Relaxed structures from a DFT study of the gas-phase abstraction Rh(EtCp)(CO)2 + NH2 → Rh(cyclo[C(CH2CH2)CHCHCHCH])(CO)2 + NH3

They can include metastable forms and fragments. Learned potentials proposed many of the starting structures.

The reactants' complex (9 C, 11 H, 1 N, 2 O and 1 Rh atoms, doublet), relaxed in ωB97X-D3(BJ):
24
pbc="F F F"
Rh 0.731 0.836 -0.723
C -1.938 -1.737 0.467
H -2.596 -2.573 0.188
H -2.207 -0.855 -0.135
H -2.147 -1.491 1.521
C -0.472 -2.118 0.27
H -0.208 -2.957 0.937
H -0.309 -2.487 -0.756
C 0.501 -0.996 0.534
C 0.312 0.115 1.409
H -0.605 0.359 1.942
C 1.499 0.897 1.365
H 1.675 1.824 1.91
C 2.488 0.188 0.58
H 3.511 0.515 0.399
C 1.877 -0.972 0.075
H 2.337 -1.719 -0.571
C -0.294 0.365 -2.22
O -0.928 0.048 -3.115
C 1.042 2.557 -1.386
O 1.237 3.613 -1.784
N -2.003 1.802 -0.32
H -1.581 2.284 0.481
H -1.922 2.501 -1.069
